First-principles data

LaCdB5O10 [P2_1/c, #14] by r2SCAN shifted to the HSE06 gap → onset of direct absorption at 1 per μm 6.70 eV, calculated onset above band gap 0.22 eV, onset of direct absorption at 10 per μm 7.15 eV, direct absorption at 589 nm 0.00 per μm, efficiency of an ideal solar cell 0.5 μm thick by direct absorption 0.0 %
La3Y13O24 [C2, #5] by r2SCAN shifted to the HSE06 gap → onset of direct absorption at 1 per μm 5.42 eV, calculated onset above band gap 0.20 eV, onset of direct absorption at 10 per μm 6.24 eV, direct absorption at 589 nm 0.00 per μm, efficiency of an ideal solar cell 0.5 μm thick by direct absorption 0.0 %
RbNaPuCl6 [P-31c, #163] by r2SCAN+rVV10 shifted to the HSE06 gap → onset of direct absorption at 1 per μm 3.04 eV, calculated onset above band gap 0.09 eV, onset of direct absorption at 10 per μm 4.15 eV, direct absorption at 589 nm 0.00 per μm, efficiency of an ideal solar cell 0.5 μm thick by direct absorption 1.8 %
NaMg2AlS4 [I-42m] by r2SCAN shifted to the HSE06 gap → onset of direct absorption at 1 per μm 4.63 eV, calculated onset above band gap 0.16 eV, onset of direct absorption at 10 per μm 5.25 eV, direct absorption at 589 nm 0.00 per μm, efficiency of an ideal solar cell 0.5 μm thick by direct absorption 0.0 %
Na5CoO2(CO3) [P2] by r2SCAN+U shifted to the HSE06 gap → onset of direct absorption at 1 per μm 2.88 eV, calculated onset above band gap 0.14 eV, onset of direct absorption at 10 per μm 3.10 eV, direct absorption at 589 nm 0.00 per μm, efficiency of an ideal solar cell 0.5 μm thick by direct absorption 5.5 %
KScO2 [P6_3/mmc, #194] by r2SCAN shifted to the HSE06 gap → onset of direct absorption at 1 per μm 6.03 eV, calculated onset above band gap 0.55 eV, onset of direct absorption at 10 per μm 6.18 eV, direct absorption at 589 nm 0.00 per μm, efficiency of an ideal solar cell 0.5 μm thick by direct absorption 0.0 %
Cs3RbCr2O8 [P-3m1, #164] by r2SCAN shifted to the HSE06 gap → onset of direct absorption at 1 per μm 4.61 eV, calculated onset above band gap 0.05 eV, onset of direct absorption at 10 per μm 4.70 eV, direct absorption at 589 nm 0.00 per μm, efficiency of an ideal solar cell 0.5 μm thick by direct absorption 0.0 %
Na2Tl3Br5 [C2/m, #12] by r2SCAN+rVV10 shifted to the HSE06 gap → onset of direct absorption at 1 per μm 3.57 eV, calculated onset above band gap 0.40 eV, onset of direct absorption at 10 per μm 3.84 eV, direct absorption at 589 nm 0.00 per μm, efficiency of an ideal solar cell 0.5 μm thick by direct absorption 1.1 %
Cs2TlFeO4 [I-4, #82] by r2SCAN+U shifted to the HSE06 gap → onset of direct absorption at 1 per μm 2.91 eV, calculated onset above band gap 0.11 eV, onset of direct absorption at 10 per μm 3.08 eV, direct absorption at 589 nm 0.00 per μm, efficiency of an ideal solar cell 0.5 μm thick by direct absorption 5.4 %
C7H15BrN2O [P2_1, #4] by r2SCAN+rVV10 shifted to the HSE06 gap → onset of direct absorption at 1 per μm 6.25 eV, calculated onset above band gap 0.07 eV, onset of direct absorption at 10 per μm 6.36 eV, direct absorption at 589 nm 0.00 per μm, efficiency of an ideal solar cell 0.5 μm thick by direct absorption 0.0 %
FrPb2F5 [I4/mmm] by r2SCAN shifted to the HSE06 gap with spin–orbit coupling → onset of direct absorption at 1 per μm 4.17 eV, calculated onset above band gap 0.00 eV, onset of direct absorption at 10 per μm 4.69 eV, direct absorption at 589 nm 0.00 per μm, efficiency of an ideal solar cell 0.5 μm thick by direct absorption 0.0 %
Bi3B5O12 [Pnma, #62] by r2SCAN shifted to the HSE06 gap with spin–orbit coupling → onset of direct absorption at 1 per μm 4.42 eV, calculated onset above band gap 0.16 eV, onset of direct absorption at 10 per μm 4.85 eV, direct absorption at 589 nm 0.00 per μm, efficiency of an ideal solar cell 0.5 μm thick by direct absorption 0.0 %
C2H4LiO5P [P2_1/c, #14] by r2SCAN+rVV10 shifted to the HSE06 gap → onset of direct absorption at 1 per μm 7.10 eV, calculated onset above band gap 0.07 eV, onset of direct absorption at 10 per μm 7.17 eV, direct absorption at 589 nm 0.00 per μm, efficiency of an ideal solar cell 0.5 μm thick by direct absorption 0.0 %
KTa(PO4)2 [P-3, #147] by r2SCAN shifted to the HSE06 gap → onset of direct absorption at 1 per μm 5.44 eV, calculated onset above band gap 0.08 eV, onset of direct absorption at 10 per μm 5.48 eV, direct absorption at 589 nm 0.00 per μm, efficiency of an ideal solar cell 0.5 μm thick by direct absorption 0.0 %
FeVO4·H2O [P-1, #2] by r2SCAN+U shifted to the HSE06 gap → onset of direct absorption at 1 per μm 3.76 eV, calculated onset above band gap 0.09 eV, onset of direct absorption at 10 per μm 3.91 eV, direct absorption at 589 nm 0.00 per μm, efficiency of an ideal solar cell 0.5 μm thick by direct absorption 0.3 %
RbAg2BiBr6 [R3, #146] by r2SCAN+rVV10 shifted to the HSE06 gap → onset of direct absorption at 1 per μm 3.50 eV, calculated onset above band gap 0.35 eV, onset of direct absorption at 10 per μm 3.82 eV, direct absorption at 589 nm 0.00 per μm, efficiency of an ideal solar cell 0.5 μm thick by direct absorption 1.6 %
Fe2(SO4)3 [R-3] by r2SCAN+U shifted to the HSE06 gap → onset of direct absorption at 1 per μm 3.74 eV, calculated onset above band gap 0.01 eV, onset of direct absorption at 10 per μm 3.84 eV, direct absorption at 589 nm 0.00 per μm, efficiency of an ideal solar cell 0.5 μm thick by direct absorption 0.4 %
Ca(VO)2(PO4)2·4H2O [P1, #1] by r2SCAN+U shifted to the HSE06 gap → onset of direct absorption at 1 per μm 3.98 eV, calculated onset above band gap 0.22 eV, onset of direct absorption at 10 per μm 6.55 eV, direct absorption at 589 nm 0.00 per μm, efficiency of an ideal solar cell 0.5 μm thick by direct absorption 0.0 %
RbAgPtF6 [P312, #149] by r2SCAN shifted to the HSE06 gap → onset of direct absorption at 1 per μm 4.35 eV, calculated onset above band gap 0.02 eV, onset of direct absorption at 10 per μm 4.39 eV, direct absorption at 589 nm 0.00 per μm, efficiency of an ideal solar cell 0.5 μm thick by direct absorption 0.0 %
MnCl2·H2O [Pnma, #62] by r2SCAN+U+rVV10 shifted to the HSE06 gap → onset of direct absorption at 1 per μm 5.67 eV, calculated onset above band gap 0.77 eV, onset of direct absorption at 10 per μm 6.73 eV, direct absorption at 589 nm 0.00 per μm, efficiency of an ideal solar cell 0.5 μm thick by direct absorption 0.0 %
InCl2 [Pnna] by r2SCAN+rVV10 shifted to the HSE06 gap → onset of direct absorption at 1 per μm 3.72 eV, calculated onset above band gap 0.31 eV, onset of direct absorption at 10 per μm 3.85 eV, direct absorption at 589 nm 0.00 per μm, efficiency of an ideal solar cell 0.5 μm thick by direct absorption 0.7 %
MgTiSiO5 [Cc] by r2SCAN shifted to the HSE06 gap → onset of direct absorption at 1 per μm 4.83 eV, calculated onset above band gap 0.10 eV, onset of direct absorption at 10 per μm 5.00 eV, direct absorption at 589 nm 0.00 per μm, efficiency of an ideal solar cell 0.5 μm thick by direct absorption 0.0 %
CuMgPdF6 [P4_2nm, #102] by r2SCAN shifted to the HSE06 gap → onset of direct absorption at 1 per μm 3.59 eV, calculated onset above band gap 0.17 eV, onset of direct absorption at 10 per μm 4.19 eV, direct absorption at 589 nm 0.00 per μm, efficiency of an ideal solar cell 0.5 μm thick by direct absorption 0.7 %
KHfF5 [Immm, #71] by r2SCAN shifted to the HSE06 gap → onset of direct absorption at 1 per μm 9.42 eV, calculated onset above band gap 0.39 eV, onset of direct absorption at 10 per μm 9.60 eV, direct absorption at 589 nm 0.00 per μm, efficiency of an ideal solar cell 0.5 μm thick by direct absorption 0.0 %
InVTe2O8 [P2_1/c, #14] by r2SCAN+rVV10 shifted to the HSE06 gap → onset of direct absorption at 1 per μm 4.10 eV, calculated onset above band gap 0.02 eV, onset of direct absorption at 10 per μm 4.57 eV, direct absorption at 589 nm 0.00 per μm, efficiency of an ideal solar cell 0.5 μm thick by direct absorption 0.0 %
HgSnF6 [R-3] by r2SCAN shifted to the HSE06 gap → onset of direct absorption at 1 per μm 5.51 eV, calculated onset above band gap 1.01 eV, onset of direct absorption at 10 per μm 6.13 eV, direct absorption at 589 nm 0.00 per μm, efficiency of an ideal solar cell 0.5 μm thick by direct absorption 0.0 %
Sr2NiWO6 [I4/m] by r2SCAN+U shifted to the HSE06 gap → onset of direct absorption at 1 per μm 4.57 eV, calculated onset above band gap 0.22 eV, onset of direct absorption at 10 per μm 4.69 eV, direct absorption at 589 nm 0.00 per μm, efficiency of an ideal solar cell 0.5 μm thick by direct absorption 0.0 %
Na5TcO6 [C2/m, #12] by r2SCAN shifted to the HSE06 gap → onset of direct absorption at 1 per μm 2.91 eV, calculated onset above band gap 0.16 eV, onset of direct absorption at 10 per μm 3.16 eV, direct absorption at 589 nm 0.00 per μm, efficiency of an ideal solar cell 0.5 μm thick by direct absorption 5.7 %
Cs2Sb2B2O7 [P-3m1, #164] by r2SCAN shifted to the HSE06 gap → onset of direct absorption at 1 per μm 4.43 eV, calculated onset above band gap 0.24 eV, onset of direct absorption at 10 per μm 4.52 eV, direct absorption at 589 nm 0.00 per μm, efficiency of an ideal solar cell 0.5 μm thick by direct absorption 0.0 %
Rb2AgSnBr5 [Cmc2_1, #36] by r2SCAN+rVV10 shifted to the HSE06 gap → onset of direct absorption at 1 per μm 3.33 eV, calculated onset above band gap 0.28 eV, onset of direct absorption at 10 per μm 3.86 eV, direct absorption at 589 nm 0.00 per μm, efficiency of an ideal solar cell 0.5 μm thick by direct absorption 2.1 %
C9H8N2 [Pc] by r2SCAN+rVV10 shifted to the HSE06 gap → onset of direct absorption at 1 per μm 4.04 eV, calculated onset above band gap 0.00 eV, onset of direct absorption at 10 per μm 4.18 eV, direct absorption at 589 nm 0.00 per μm, efficiency of an ideal solar cell 0.5 μm thick by direct absorption 0.0 %
Na2TlNpBr6 [R3] by r2SCAN+rVV10 shifted to the HSE06 gap → onset of direct absorption at 1 per μm 4.83 eV, calculated onset above band gap 1.05 eV, onset of direct absorption at 10 per μm 4.94 eV, direct absorption at 589 nm 0.00 per μm, efficiency of an ideal solar cell 0.5 μm thick by direct absorption 0.1 %